{"formula": "AuBiO2", "sg": "C2/m", "case": "neutral Bi-on-Au antisite (site 2 of 2), 32-atom cell, from the pure elements", "xc": "r2SCAN+D3(BJ)-ATM", "remark": "doubtful: it includes the strain energy of another functional's geometry", "defect formation enthalpy ΔHf [eV]": 0.3}
{"formula": "NiHfP2", "sg": "P4/nmm", "case": "neutral P interstitial, 32-atom cell, from the pure elements", "xc": "HSE06", "remark": "doubtful: it includes the strain energy of another functional's geometry", "defect formation enthalpy ΔHf [eV]": 4.4}
{"formula": "Co8Pd", "sg": "I4/mmm", "case": "neutral Co vacancy (next to 11 Co and 1 Pd), 27-atom cell, Pd-rich", "xc": "SevenNet-l3i5 (machine-learned potential)", "defect formation enthalpy ΔHf [eV]": 1.4}
{"formula": "Hf5Ga2N3", "sg": "R-3m", "case": "neutral Ga vacancy, 40-atom cell, from the pure elements", "xc": "r2SCAN", "defect formation enthalpy ΔHf [eV]": 3.0}
{"formula": "HfZr4Nb2N7", "sg": "Cm, No. 8", "case": "neutral V_Zr center (site 4 of 4), 42-atom supercell, elemental reference states", "xc": "HSE06", "remark": "doubtful: it includes the strain energy of another functional's geometry", "defect formation enthalpy ΔHf [eV]": 2.8}
{"formula": "ordered BaSn0.5Ge0.5", "sg": "P2_1/m, No. 11", "case": "neutral V_Ba center (next to 8 Ba, 3 Ge and 4 Sn), 32-atom supercell, elemental reference states", "xc": "r2SCAN+SOC", "remark": "doubtful: it includes the strain energy of another functional's geometry", "defect formation enthalpy ΔHf [eV]": 2.3}
{"formula": "SrLa2Bi9", "sg": "P4/mmm, No. 123", "case": "neutral La_i center, 24-atom supercell, elemental reference states", "xc": "HSE06", "remark": "doubtful: it includes the strain energy of another functional's geometry", "defect formation enthalpy ΔHf [eV]": 0.1}
{"formula": "TaMnIrRh", "sg": "I-4m2, No. 119", "case": "neutral Ir_Ta center, 32-atom supercell, elemental reference states", "xc": "r2SCAN", "remark": "doubtful: it includes the strain energy of another functional's geometry", "defect formation enthalpy ΔHf [eV]": 0.5}
{"formula": "ordered In0.4Ga0.6P0.8As0.2", "sg": "Cm, No. 8", "case": "neutral V_In center (next to 4 P), 30-atom supercell, elemental reference states", "xc": "r2SCAN+rVV10+SOC", "remark": "doubtful: it includes the strain energy of another functional's geometry", "defect formation enthalpy ΔHf [eV]": 4.4}
{"formula": "GaAl5As6", "sg": "Pmm2", "case": "neutral Ga-on-Al antisite (site 3 of 3), 24-atom cell, from the pure elements", "xc": "LDA", "remark": "doubtful: it includes the strain energy of another functional's geometry", "defect formation enthalpy ΔHf [eV]": 0.3}
{"formula": "Sb3AsTe3", "sg": "C2/m", "case": "neutral Li interstitial, 42-atom cell, from the pure elements", "xc": "HSE06+D3(BJ)", "remark": "doubtful: it includes the strain energy of another functional's geometry", "defect formation enthalpy ΔHf [eV]": -0.9}
{"formula": "Al4Hf2ZrC6", "sg": "R-3m, No. 166", "case": "neutral V_Zr center, 52-atom supercell, elemental reference states", "xc": "HSE06", "remark": "doubtful: it includes the strain energy of another functional's geometry", "defect formation enthalpy ΔHf [eV]": 10.9}
{"formula": "CrPd14Ga", "sg": "P4/mmm", "case": "neutral B interstitial, 32-atom cell, from the pure elements", "xc": "N12", "remark": "doubtful: it includes the strain energy of another functional's geometry", "defect formation enthalpy ΔHf [eV]": -1.4}
{"formula": "W3VS4Se4", "sg": "Cm, No. 8", "case": "neutral Vac_W center (site 1 of 3), 24-atom supercell, elemental reference states", "xc": "HSE06+D3(BJ)", "remark": "doubtful: it includes the strain energy of another functional's geometry", "defect formation enthalpy ΔHf [eV]": 6.0}
{"formula": "In2PAs", "sg": "P3m1", "case": "neutral As vacancy (site 3 of 4), 48-atom cell, from the pure elements", "xc": "HSE06", "remark": "doubtful: it includes the strain energy of another functional's geometry", "defect formation enthalpy ΔHf [eV]": 3.0}
{"formula": "ordered Ba0.5Sr0.125Ca0.375", "sg": "P4/mmm, No. 123", "case": "neutral V_Ba center, 32-atom supercell, elemental reference states", "xc": "r2SCAN", "defect formation enthalpy ΔHf [eV]": 1.2}